## a-InGaZnO4 obtained at a quenching rate of 3 K ps⁻¹, O atom (bonded to 2 In, 1 Ga and 1 Zn; to 2 In and 1 Ga without the defect; 3.35 Å from the defect) at interstitial H (charge +1; as a hydroxyl; nearest metals Zn at 2.4 Å, Zn at 2.5 Å, In at 2.7 Å, Ga at 2.7 Å and Zn at 2.8 Å)
LAK on r2SCAN geometries results
remark: such values missed their lab check; a learned potential made the glass; includes a lasting rearrangement of the glass
¹⁷O quadrupole coupling constant (C_Q): -2.57 MHz